First-principles data

amorphous In-Ga-O with In:Ga = 1:1, O atom (bonded to 2 In and 2 Ga; to 2 In and 1 Ga without the defect; 2.83 Å from the defect) at an O vacancy with one H 2.4 Å away (charge -1; as H on metal; the missing O was bonded to 1 In and 2 Ga; the metals nearest to the vacant site are Ga at 1.3 Å, In at 1.9 Å, Ga at 2.2 Å, Ga at 3.6 Å and In at 3.6 Å) by DFT-r2SCAN (remark: such values missed their lab check; a learned potential made the glass; metals trap two of the electrons, and in HSE06 such forms are almost never as stable as charge +1) -> C_Q(¹⁷O) 4.29 MHz, ηQ 0.34
amorphous In-Ga-Zn oxide (In:Ga:Zn = 3:2:1), O atom (bonded to 2 Ga and 2 Zn; 3.91 Å from the defect) at an O vacancy with one H 2.3 Å away (charge -1; as H on metal; the missing O was bonded to 2 In and 2 Ga; the metals nearest to the vacant site are In at 1.8 Å, Ga at 2.2 Å, In at 2.4 Å, Ga at 2.4 Å and In at 2.8 Å) by HSE06 on r2SCAN geometries (remark: such values missed their lab check; a learned potential made the glass; metals trap two of the electrons, and in HSE06 such forms are almost never as stable as charge +1) -> C_Q(¹⁷O) 2.33 MHz
amorphous In-Zn-O with In:Zn = 5:1, O atom (bonded to 2 In and 2 Zn; 2.64 Å from the defect) at interstitial H (charge +1; as a hydroxyl; nearest metals Zn at 2.3 Å, Zn at 2.3 Å, In at 2.5 Å, In at 2.6 Å and In at 2.7 Å) by LAK on r2SCAN geometries (remark: such values missed their lab check; a learned potential made the glass) -> C_Q(¹⁷O) -0.93 MHz
amorphous In-Ga-Zn oxide (In:Ga:Zn = 5:1:6), O atom (bonded to 2 In and 2 Zn; 3.10 Å from the defect) at interstitial H (charge -1; as H on metal; nearest metals Zn at 1.7 Å, In at 1.9 Å, Zn at 2.2 Å, Zn at 3.3 Å and In at 3.5 Å) by DFT-r2SCAN (remark: such values missed their lab check; a learned potential made the glass; usually not the lowest form at this charge; the sign means little, as η is near 1) -> C_Q(¹⁷O) -2.82 MHz, ηQ 0.96